{"formula": "monoclinic ZrO2", "case": "interstitial zirconium, charge -1, spin 1/2, about C1 symmetry, nucleus: Zr with 7 O at 2.04 to 2.34 Å, 4.19 Å from the atom with the most spin", "xc": "r2SCAN on HSE06 geometries", "remark": "hardly checked against measurements for such a metal; the orbital term is left out, and may be large; the isotropic part lacks core polarization; in a test radical the isotropic part was over 25% off the all-electron value", "b(⁹¹Zr) (axial hf coupling, A∥ = a + 2b) [MHz]": 1.12}
{"formula": "HfZrO4", "sg": "Pc", "case": "Ga on Hf's site, polar orthorhombic phase, Hf and Zr in alternate (001) planes, charge 0, spin 1/2, about C1 symmetry, nucleus: Zr with 7 O at 2.01 to 2.36 Å, 2.36 Å from the atom with the most spin", "xc": "HSE06", "remark": "a lower, rearranged state exists; the isotropic part lacks core polarization", "b(⁹¹Zr) (axial hf coupling, A∥ = a + 2b) [MHz]": 0.25}